free-standing HfO₂ slab (parent phase: antipolar orthorhombic Pbca, orientation: (001), cation layers: 6), indexing cell: 10.0 × 5.2 × 5.0 Å, surfaces: bare, defects per 52 Å² cell: 2 Gd_Hf and 1 V_O, dopant position: second cation layer
functional: r2SCAN+rVV10
remark: not checked against measurements; includes a move of the O vacancy to the surface
effective coordination number averaged over Gd sites: 6.8
avg. bond length (Gd): 2.301 angstrom
mean net atomic charge of Gd from Bader analysis: 2.09 e
nearest-neighbor Gd–Gd distance: 5.82 angstrom
distance from the O vacancy to the nearest Gd atom: 3.99 angstrom
average change in bond vectors far from the dopants: 0.03 angstrom